According to mBEEF, the (110) surface of Zr-Pt-Pd-In compound ZrPtPdIn (No. 216) (9.3 Å film) has a work function Φ of 4.13 eV. At the r2SCAN level, the chromium iron germanide CrFe₈Ge₃ (No. 2) (middle pair) (remark: doubtful: it includes the strain energy of another functional's geometry) shows a pair interaction energy E_int (negative values indicate attraction) of 0.037 eV. At the PBEsol level, the (110) surface of Rh-Co compound Rh₄Co₅ (No. 139) (10.8 Å film) shows a mean distance to the closest neighbouring atom of 2.449 Å, a separation of the film's two opposite outermost atomic planes of 8.956 Å and a shortest nearest-neighbor distance of 2.385 Å. At the PBEsol+DMFT level, the niobium tungsten vanadium sulfide Nb₂WVS₈ (No. 25) shows a maximum long-time d-shell magnetic moment in the paramagnetic phase of 0.336 μ_B and a max. instantaneous d moment of 1.813 μ_B. At the PBEsol level, the zirconium titanium tantalum nitride ZrTi₂TaN (No. 123) shows a mean density of states in a window of roughly ±0.4 eV centred on E_F of 0.774 states/eV per atom. At the HSE06 level, a neutral Te vacancy (site 5 of 5) in a sheet of In2Ga4Te5Se (36-atom cell) shows a separation of the outermost nuclei along the surface normal of 5.514 Å, an average outward breathing displacement of the defect's nearest neighbours of -0.155 Å and a max. displacement of host atoms of 0.751 Å. At the r2SCAN+D3(BJ)-ATM level, a neutral Zr vacancy in ZrTiSi2Se2 (P4mm) (48-atom cell, from the pure elements) shows a ΔE_f of 5.03 eV. At the r2SCAN+rVV10+SOC level, a neutral Ti vacancy (site 2 of 3) in Ti3TaWC5 (R3m) (40-atom cell) shows a mean density of states in a window of roughly ±0.4 eV centred on E_F of 0.269 states/eV per atom. At the optPBE-vdW level, the (110) surface of Zr-Co-Pd compound Zr₄CoPd (No. 124) (9.1 Å film) (remark: doubtful: it includes the strain energy of another functional's geometry) shows a surface formation energy of 1.63 J/m². At the PBEsol+SOC level, a (100) film of CrP2 (about 7 Å thick, with W for the outermost Cr) shows a work function Φ of 4.63 eV. At the r2SCAN level, the (10-10) surface of MgLaZn (P-62m) (19.1 Å film) shows a theoretical band gap of 0.00 eV. At the LDA+U level, the Sc-Nb-Pt compound Sc₂NbPt₉ (No. 123) shows a mean density of states in a window of roughly ±0.4 eV centred on E_F of 0.403 states/eV per atom.